PET-OMAD-S (machine-learned potential) gives a (11-20) slab of AgCl (#160) (4.2 Å film) a surface formation energy of 0.1 J/m².

LAK gives TaW5Mo2 (#139) a density of states within about 0.4 eV of the Fermi energy of 0.377 states/eV per atom.

r2SCAN gives a substitutional Cu impurity at the In site in rock-salt InTe (1 in 16) a density of states within about 0.4 eV of the Fermi energy of 0.393 states/eV per atom.

TM predicts that a substitutional Ge impurity at the In site in InBi (#129) (1 in 16) has a density of states within about 0.4 eV of the Fermi energy of 0.354 states/eV per atom.

WC predicts that Sc substituting for In in In2GeSiO7 (Cm) (1 in 6) (remark: doubtful: it includes the strain energy of another functional's geometry) has a substitution energy of -5.5 eV.

PBEsol gives a (11-20) slab of CeTi2O6 (#162) (10.1 Å film) an ionization potential (IP) of 7.1 eV.

PBEsol gives Co6Mg3Al2Si (#71) a density of states within about 0.4 eV of the Fermi energy of 0.678 states/eV per atom, a shear modulus (VRH average) of 105.0 GPa, a Young's modulus (Voigt–Reuss–Hill average) of 258.1 GPa, a maximum zone-centre phonon frequency ω_max of the modelled cell of 398.4 cm^-1, an enthalpy of mixing ΔH_mix from the Fm-3m end members Co2MgSi and Co2MgAl of -20.00 meV per atom and a Poisson's ratio (Voigt–Reuss–Hill average) of 0.228.

LDA predicts that a nanosheet of SnGeSe3 (#14) (1 layer) (remark: doubtful: it includes the strain energy of another functional's geometry) has an E_form of -0.2 eV/atom.

vdW-DF3-opt2 predicts that a (001) slab of AgCuSb (#129) (12.6 Å film) has a surface formation energy of 0.6 J/m².

PET-OMat-S (machine-learned potential) gives ZnIn2Se2S2 (#35) a S-wave velocity of the polycrystalline material of 2.083 km s⁻¹ and a Debye temperature ΘD from the average sound velocity of 231.4 K.

vdW-DF-cx gives a nanosheet of Ga2SeS (#8) (1 layer) (remark: doubtful) an ionization potential (IP) of 5.9 eV.

PBEsol predicts that a (010) film of Cu2SnS3 (about 11 Å thick (on the ordered crystal's own axes)) has a density of states within about 0.2 eV of the Fermi energy of 0.039 states/eV per atom.